DFT results

crystal  symmetry  system  functional  remark  result
Ca2MgSi2O7  P-421m  -  r²SCAN  signs depend on the cell's orientation  bare electronic contribution to r41 -0.04 pm/V; bare electronic contribution to r63 -0.04 pm/V
β-TaON  #14  -  r²SCAN  -  avg. on-site spring constant k of Ta 451 N/m; avg. on-site spring constant k of O 237 N/m; avg. on-site spring constant k of N 317 N/m
TlBiTe2  R-3m  electrons  r2SCAN with spin–orbit coupling  The undoped crystal's own electrons and holes change the coefficient by 10 μV/K or more up to 10¹⁹ per cm³ at 300 K, up to 10¹⁹ at 600 K and up to 10²⁰ at 900 K, and the second set's often at heavier doping and lower temperature too. Those values hang on the gap, and on giving electrons and holes the same relaxation time. r2SCAN usually makes a gap too narrow. HSE06 gives these bands a gap of 0.05 eV  maximum S²σ/τ at 300 K 9.6 ×10¹⁰ W/(m K² s); maximum S²σ/τ at 600 K 30 ×10¹⁰ W/(m K² s); maximum S²σ/τ at 900 K 61 ×10¹⁰ W/(m K² s)
Pb₃GeO₅  #4  -  r²SCAN  -  peak center of the strongest Raman line 144 cm-1; percentage share of the strongest Raman line in the spectrum's area 28; Raman efficiency of the strongest peak 490 ×10⁻⁹ per cm per sr; total Raman scattering efficiency S 1800 ×10⁻⁹ per cm per sr; average electronic permittivity ε_el 5.01
Ti₃Na₂O₇  #11  -  r²SCAN  -  avg. on-site spring constant k of Na 41 N/m; avg. on-site spring constant k of Ti 411 N/m; avg. on-site spring constant k of O 216 N/m
P₂TeSe₆  #146  -  r2SCAN+rVV10 and r2SCAN  -  ν of the strongest IR band 426 cm-1; highest infrared intensity among the vibrational modes 1555 km/mol; total IR intensity 3955 km/mol; highest polar longitudinal optical phonon frequency 468 cm-1
Co₃NiO₈  #166  at 300 K  r2SCAN+U+rVV10  -  phonon frequency below which 50% of the heat is carried for a grain size of 100 nm 178 cm-1; phonon frequency below which 90% of the heat is carried for a grain size of 100 nm 364 cm-1
CuTe₂  #205  -  r²SCAN  -  temperature coefficient of resistivity at 300 K 0.34 % per K; specific electrical resistance at 77 K 16 μΩ·cm; 300 K resistivity of a 8 nm line along the most conductive of the three axes 94 μΩ·cm; current-weighted carrier mean free path ℓ (300 K) 3.3 nm; Drude scattering time τ at 300 K 6.2 fs; electronic contribution to the thermal conductivity at 300 K (Wiedemann–Franz law) 10 W/m·K